Calculated properties

DD-PBE0 on HSE06 geometries gives the vacancy–Si complex (Va<sub>Ga</sub>–Si<sub>As</sub>) in zinc-blende gallium arsenide (F-43m, No. 216) (charge -1, spin 1/2, about Cs symmetry, nucleus: Ga with 4 As at 2.45 to 2.47 Å, 2.46 Å from the atom with the most spin, mean of 2 alike) (remark: this charge is never the stable one; the isotropic part lacks core polarization) a ⁶⁹Ga isotropic hyperfine coupling of -29.8 MHz and a ⁶⁹Ga anisotropic hyperfine parameter b (A∥ = a + 2b) of 5.41 MHz.

rev-vdW-DF2 gives Al(iPr-amd)(C2H5)2 adsorbed on Al/Cu-terminated θ-CuAl2(101) (iPr-amd: N,N'-diisopropylacetamidinate) a nearest-neighbour Al_ads–Cu_surf distance of 2.50 Å, a minimum Al-Al bond length between adsorbate and surface of 3.00 Å, a nearest-neighbour C_ads–Al_surf distance of 2.51 Å, a nearest-neighbour N_ads–Al_surf distance of 2.01 Å, a maximum Al-C bond length within the adsorbate of 2.01 Å and a longest carbon-carbon bond length in the adsorbate of 1.53 Å.

r²SCAN on HSE06 geometries predicts that a substitutional vanadium impurity at the La site in A-type lanthanum oxide (spin-1/2 center with charge +1, near-Cs symmetry) has a spin population summed over all La atoms of 0.02 electrons, a spin population summed over all O atoms of 0.05 electrons and a spin population summed over all V atoms of 0.93 electrons.

r2SCAN meta-GGA gives a Zn atom (bonded to 4 O; 3.32 Å from the defect) at an O vacancy holding one H (charge -1; as H on metal; the missing O was bonded to 1 Ga and 2 Zn; nearest metals Ga at 1.6 Å, Zn at 1.7 Å, Zn at 2.3 Å, Zn at 3.1 Å and Zn at 3.2 Å) in amorphous In-Ga-Zn-O (In:Ga:Zn = 1:1:4) (remark: such values missed their lab check; a learned potential made the glass; metals trap two of the electrons, and in HSE06 such forms are almost never as stable as charge +1; the sign means little, as η is near 1) a ⁶⁷Zn C_Q of 11.4 MHz and an electric-field-gradient (EFG) asymmetry η of 0.90.

TASK predicts that a regular Sn-Al bond with added 2 F near the interface of amorphous Al2O3 on SnO(001) (0.7 Å from interface 1 on the SnO side) (remark: one site in one model; shallow levels aren't counted) has a stable charge state across the SnO band gap of 0.00 e.

rev-vdW-DF2 predicts that the reaction RuCp2* + O* → Ru(cyclo[CCHCHCHCH])(Cp)* + OH* on Ru(10-15) precovered with 8.9 O per nm² (cell cross-section 1.69 nm^2) (remark: this method missed its lab check on clean surfaces' barriers; the layer has a lower arrangement that the search missed; the barrier may be far too high, as the path may not begin at the reactant's lowest pose; the layer rearranges into a higher form than its reference, and a lower one may exist; the search may have missed a lower arrangement of the layer; the clean surface's cell may differ in width) has a ΔE<sub>a</sub>,app (covered − clean), with gas-phase reference states of 2.64 eV.

r²SCAN+rVV10 on rev-vdW-DF2 geometries gives an ordered monolayer of C6H6O (R-OH → RO* + H*, R = phenyl, H* on a surface anion) on uncovered (110) surface of GeO<sub>2</sub> with the rutile structure (1-molecule cell, 2.8 molecules/nm²) (remark: this kind of calculation missed its lab check; sensitive to the slab's thickness; such changes were mostly too negative) a change in work function after coating, taken as the vacuum-level step with band bending neglected of -1.16 eV.

PBEsol ΔSCF on r²SCAN+rVV10 geometries gives a C atom (bonded to O and Cr; one of 5 alike) of intact adsorbed Cr(CO)6 on (-111)-oriented monoclinic HfO<sub>2</sub> after surface hydroxylation (2.3 × 10¹⁴ terminal and 2.3 × 10¹⁴ bridging OH groups/cm²) (0.76 nm⁻² coverage) (remark: not checked against measurements; a bond of the surface opens; less sure, as electrons probably drifted into a level that the hole pulls down) a ΔE<sub>B</sub>(C 1s) referenced to gas-phase Cr(CO)<sub>6</sub> (C bonded to O and Cr) of -1.71 eV.

r2SCAN meta-GGA predicts that the Se–S complex (Se<sub>Si</sub>–S<sub>Si</sub>) in diamond cubic silicon (Fd-3m, No. 227) (lowest formation energy configuration for each q) has a P<sub>min</sub> (q = +2, E<sub>F</sub> at VBM), lowest principal value of the elastic dipole tensor P<sub>ij</sub> (P > 0 for expansion) of -1.9 eV, a middle principal elastic dipole moment at charge +2, Fermi level at VBM (sign convention: positive expands the crystal) of -1.9 eV and a largest eigenvalue of the defect force-dipole tensor at charge +2, with the Fermi level at the valence band edge (positive when the defect expands the lattice) of 15.8 eV.

LAK on r²SCAN geometries predicts that a Ga atom (bonded to 4 O and 1 H; to 5 O without the defect; 1.89 Å from the defect) at an O vacancy holding one H (charge +1; as H on metal; the missing O was bonded to 1 In and 2 Ga; nearest metals Ga at 1.8 Å, Ga at 1.9 Å, In at 2.1 Å, Ga at 3.0 Å and Ga at 3.3 Å) in amorphous indium-gallium oxide (1:2 In:Ga) (remark: such values missed their lab check; a learned potential made the glass) has a ⁷¹Ga NMR quadrupolar coupling parameter C_Q of -18.2 MHz.

HSE06 on r²SCAN geometries predicts that an O atom (bonded to 2 In and 1 Ga; 3.27 Å from the defect) at interstitial H (charge -1; as a hydroxyl; nearest metals Ga at 2.6 Å, Ga at 2.7 Å, In at 2.9 Å, Ga at 3.0 Å and Ga at 3.4 Å) in InGaZnO<sub>4</sub> in the amorphous state (remark: such values missed their lab check; a learned potential made the glass; metals trap two of the electrons, and in HSE06 such forms are almost never as stable as charge +1; includes a lasting rearrangement of the glass) has a ¹⁷O quadrupole coupling constant (C_Q) of 3.95 MHz.

rev-vdW-DF2 gives Nb on Mo's site beside C on S's site in free-standing monolayer 2H-MoS2 (remark: a lower bound, as the guest's own compounds aren't counted; not checked against measurements) a formation energy when neutral (Mo-rich, with Nb from bcc Nb and C from graphite) of 2.16 eV and a formation energy when neutral (S-rich, with Nb from bcc Nb and C from graphite) of 0.83 eV.

HSE06 hybrid DFT gives the vacancy–Sc complex (Va<sub>N</sub>–Sc<sub>Ga</sub>) in hexagonal gallium nitride (charge +2, spin 1/2, about Cs symmetry, nucleus: Ga with 4 N at 1.93 to 2.00 Å, 5.52 Å from the atom with the most spin, mean of 2 alike) (remark: rough, as it's sensitive to the k-mesh; the isotropic part lacks core polarization) a ⁶⁹Ga isotropic hyperfine coupling of 26.4 MHz and a ⁶⁹Ga anisotropic hyperfine parameter b (A∥ = a + 2b) of 2.02 MHz.

r2SCAN meta-GGA gives a free-standing 3.1 nm thick (111) film of TiSi2 (Fddd) (with a the shortest axis and c the longest, 50 atomic layers, both faces Si-terminated and cut 0.28 Å above the next Si layer) (remark: not checked against measurements; partly reconstructed from the ideal cut) an energy per atom relative to the bulk crystal at 0 K (excess atoms referenced to diamond-structure Si) of 0.112 eV per atom and a nominal-area surface energy γ (0 K, excess atoms at the chemical potential of bulk Si in the diamond structure) of 1.99 J m⁻².

HISS predicts that Ga vacancy point defect near the junction of GaN(0001) and Al<sub>0.5</sub>Ga<sub>0.5</sub>N lattice-coherent with it in the plane (distance 4.1 Å into the Al<sub>0.5</sub>Ga<sub>0.5</sub>N from interface 1, Ga-face GaN(0001) against Al<sub>0.5</sub>Ga<sub>0.5</sub>N, site coordinated by 4 N) (remark: one site in one model; a metastable level in HSE06; the defect moves or rebonds away from this site; a broken-symmetry spin state; the same calculation in HSE06 missed its lab check) has a (+2/+1) charge transition level above the VBM of GaN of 0.12 eV.

RPBE on r²SCAN geometries predicts that an excess Be atom in non-crystalline Ru<sub>50</sub>Zr<sub>50</sub> (inserted into the largest voids, then relaxed, average over sites) (remark: the same calculation in r2SCAN missed its lab check; a learned potential made the glass; some hops end in hardly any well; single hops understate the barrier to diffusion) has a minimum single-hop barrier of 1.07 eV.

r2SCAN meta-GGA gives a substitutional Au impurity at the Si site in cubic trimolybdenum silicide (Mo<sub>3</sub>Si) (Pm-3n, No. 223) a q<sub>Bader</sub>(Au) of -1.26 e, a magnetic moment on the Au atom of 0 μB, a relaxation volume of 5.5 Å^3 and a shortest gold-molybdenum distance of 2.78 Å.

rev-vdW-DF2 predicts that the reaction NiCpN* → NiN* + (Cp)* on Al-terminated Ni2Al3(10-11) (remark: this method puts whole depositions too far uphill) has a surface reaction energy ΔE, each adsorbate in its own cell of 0.68 eV.

LDA on r²SCAN+rVV10 geometries gives a free-standing (100) film of 6 cation layers cut from polar orthorhombic (Pca21) Hf0.5Zr0.5O2 (polar axis c, Hf and Zr in alternate planes, 1×2 cell, bare, doped with 2 Dy for Hf and 1 O vacancy per 51 Å² cell, dopants in the middle layers) (remark: not checked against measurements; the doped film is only metastable; includes a rearrangement of a face; its sign can depend on which middle layer the dopants took) a doping-induced shift in the vacuum-level offset (high-E<sub>vac</sub> side minus low-E<sub>vac</sub> side, as assigned before doping) of -0.38 eV.

HSE06 hybrid DFT gives the Zn–Hf complex (Zn<sub>In</sub>–Hf<sub>In</sub>) in bixbyite indium oxide (Ia-3, No. 206) (charge +1, spin 1/2, on the In site with 6 O at a mean 2.19 Å and the In site with 6 O at a mean 2.19 Å, about C1 symmetry, nucleus: In with 6 O at 2.12 to 2.26 Å, 2.26 Å from the atom with the most spin) (remark: a lower, rearranged state exists; the isotropic part lacks core polarization) an isotropic part of the ¹¹⁵In hyperfine interaction of -72.7 MHz and an axial hyperfine parameter b for indium-115 (with A∥ = a + 2b) of -1.04 MHz.

HISS predicts that a substitutional vanadium impurity at the Y site in cubic yttrium oxide (Ia-3, No. 206) (Y site in a shell of 6 O, mean radius 2.28 Å, charge states 0 and -1 with net moments of 2 μB and 3 μB respectively) (remark: such values missed their lab check) has a reorganization energy in charge state 0, from the optimized geometry of charge state -1 of 1.43 eV, an electron–phonon coupling strength (Huang–Rhys factor) in charge state 0, from the geometry of charge state -1 of 24, an effective vibrational quantum ħΩ at charge 0 along the generalized coordinate Q between charge states 0 and -1 of 56 meV, a reorganization energy in charge state -1, from the optimized geometry of charge state 0 of 1.39 eV, an electron–phonon coupling strength (Huang–Rhys factor) in charge state -1, from the geometry of charge state 0 of 26 and an effective vibrational quantum ħΩ at charge -1 along the generalized coordinate Q between charge states 0 and -1 of 49 meV.

rev-vdW-DF2 predicts that O3 adsorbed on Ir(111) precovered with 2.5 Me-amd per nm² (1.61 nm² cell, Me-amd: N,N'-dimethylacetamidinate) (remark: includes a transfer of charge that depends on the cell, and is probably overstated; an adsorbed state may be short-lived; only a state on top of the layer, and a chemisorbed one may have been missed; it may split as it lands) has a net atoms-in-molecules (AIM) charge of the adsorbate of -0.63 e, a ΔΦ (after minus before adsorption) of 1.14 eV and a highest-frequency harmonic mode of the adsorbate of 996 cm⁻¹.

ωB97M-V//ωB97X-D3(BJ) predicts that GeH<sub>4</sub> + BCl<sub>3</sub> → GeH<sub>3</sub>Cl + BHCl<sub>2</sub> (gas-phase ligand exchange) (remark: not checked against measurements) has a ΔH<sub>r</sub>(T = 298 K) of 8.0 kJ mol⁻¹, a Δ<sub>r</sub>G(100 °C, 1 bar) of -1.2 kJ mol⁻¹, a Δ<sub>r</sub>G(200 °C, 1 bar) of -3.7 kJ mol⁻¹, a Δ<sub>r</sub>G(300 °C, 1 bar) of -6.1 kJ mol⁻¹ and a Δ<sub>r</sub>G(400 °C, 1 bar) of -8.4 kJ mol⁻¹.

RPBE on r²SCAN geometries gives Co migration by the vacancy mechanism in ZrSi2 (Cmcm) (on Zr's site, paired with a vacancy of Zr, axes c < a < b) (remark: the same calculation in r2SCAN missed its lab check) an extrinsic diffusion activation energy (fixed vacancy concentration) of 2.79 eV.

r2SCAN meta-GGA predicts that a Ga atom (bonded to 4 O; 3.53 Å from the defect) at an O vacancy holding one H (charge +1; as H on metal; the missing O was bonded to 1 Ga and 3 Zn; nearest metals Zn at 1.8 Å, Zn at 2.0 Å, Zn at 2.3 Å, Ga at 2.9 Å and Zn at 3.4 Å) in amorphous In-Ga-Zn-O (In:Ga:Zn = 2:1:3) (remark: such values missed their lab check; a learned potential made the glass) has a ⁷¹Ga NMR quadrupolar coupling parameter C_Q of 5.4 MHz and an electric-field-gradient (EFG) asymmetry η of 0.48.

r²SCAN+rVV10 gives a Cl atom (in Cl4Mo; bonded to Mo, and to Au of the surface; one of 2 alike) of the adsorbed product of the step MoCl5 → MoCl4* + Cl* on bare Au(111) (coverage 0.86 per nm²) (remark: the real surface's full reconstruction is left out; the product may have lower forms) a d(Cl–Mo) of 2.43 Å, a d(Cl–Au_surf) of 2.58 Å and a height above the topmost non-hydrogen atom of the adsorbate-free surface of 2.5 Å.

RPBE predicts that volume diffusion of Re in fcc Rh (remark: the same calculation in r2SCAN missed its lab check) has an energy difference between substitutional Re and the most stable state of Re there of 0.00 eV.

optB88-vdW//rev-vdW-DF2 predicts that Al(iPr-amd)(CH3)2 adsorbed on Cu(111) (iPr-amd: N,N'-diisopropylacetamidinate) (remark: the same calculation in rev-vdW-DF2 missed its lab check on binding energies) has an adsorption free energy in the harmonic approximation at 200 °C and 10 Pa of 0.22 eV.

rev-vdW-DF2 predicts that subsurface interstitial O under the Al-terminated NiAl(100) surface (1.5 O atoms/nm², most stable site 2.15 to 4.3 Å deep) (remark: this method missed its lab check on pure metals; the clean slab may be magnetic) has a reaction energy for H<sub>2</sub>O(g) → O(absorbed) + H<sub>2</sub>(g) (negative if exothermic) of 1.14 eV.

rev-vdW-DF2//r²SCAN+rVV10 gives the reaction Ga(HCOO)2* + F* → Ga vacancy + GaF(HCOO)2(g) at a top Ga atom (originally bonded to 5 F) on GaF<sub>3</sub> (amorphous) (1.39 nm^2 surface supercell) (remark: not checked against measurements; one site of one small amorphous model) an etch product desorption energy of 2.51 eV.

HSE06-D3(BJ)//r²SCAN+rVV10 predicts that the reaction Zn(CH3)2(g) → ZnCH3* + CH3* (dissociative adsorption; ZnCH3 goes to the P atom and CH3 to the In atom) at two top atoms that face each other across a trough (bare In and bare P) on bare InP(110) surface (periodic surface cell, 1.47 nm²) (remark: r2SCAN+rVV10 missed its lab check on barriers) has an activation barrier relative to the adsorbed state of 0.20 eV, a transition-state energy relative to the separated reactants of -0.85 eV, a reverse barrier of 0.15 eV and an E<sub>a</sub>,overall (largest energy increase from any state to a later one) of 0.20 eV.

ωB97M-V//ωB97X-D3(BJ) predicts that the gas-phase reaction Ru(C2H5)Cp(CO)2 + Si(CH3)(OSiH3)3 → Ru(C2H5)(CH3)(CO)2 + Si(OSiH3)3(cyclo[CHCHCHCHCH]) (second reactant: a molecular model of a methyl; surface modeled: a low-k organosilicate) (remark: another of the model's groups binds in the highest saddle, which may lie too low) has an Eckart tunnelling correction κ for the highest-energy TS at 100 °C of 1.1, an Eckart tunnelling correction κ for the highest-energy TS at 200 °C of 1.1, an Eckart tunnelling correction κ for the highest-energy TS at 300 °C of 1 and an Eckart tunnelling correction κ for the highest-energy TS at 400 °C of 1.